Calculated properties

At the r2SCAN+U+rVV10 level, BaVO3 in Cmc21 shows a theoretical band gap of 2.00 eV. According to r²SCAN, Ti3Fe9Si4 in Pm-3m has a magnetic moment of 0.25 μB per atom. At the r2SCAN+U+rVV10 level, rubidium silver cobalt chloride (Rb2AgCoCl6) in C2/m, monoclinic shows a density of 3.52 g/cm³ and an energy above competing phases of 42 meV/atom. At the r²SCAN level, NiPO4 in P3121 shows a formation energy of -1.70 eV per atom. At the r²SCAN level, intermetallic ThFeNi2Pt2 in Pmma, orthorhombic shows a largest atomic moment of 2.99 μB, a magnetisation of 0.45 T, a size of the spin polarisation at Fermi level of 51 % and a lead of parallel spins over the best other order of 63 meV per magnetic atom. According to HSE06, SrCdSbH in P63mc has a theoretical band gap of 1.56 eV. At the r2SCAN+rVV10 level, Br1 F1 N2 Ti2 in P2_1/m, monoclinic shows a formation energy of -2.08 eV per atom. According to r²SCAN, Sillén-type BaBiO2Br has a volume of 23.4 Å³ per atom. At the r²SCAN level, indium chromium tungsten oxide (In2CrWO6) in R-3, rhombohedral shows a largest atomic moment of 2.37 μB, a magnetisation of 0.00 T, a size of the spin polarisation at Fermi level of 0.0 % and a lead of parallel spins over the best other order of -22 meV per magnetic atom. At the r²SCAN level, CsLuCdS3 in R3m shows a theoretical band gap of 2.67 eV. According to r²SCAN, lithium aluminum disulfide (LiAlS2) in P2_12_12_1, orthorhombic has a volume of 20.5 Å³ per atom. According to PBE, Ni3Be4B3 in P63mc has a bulk modulus of 192 GPa.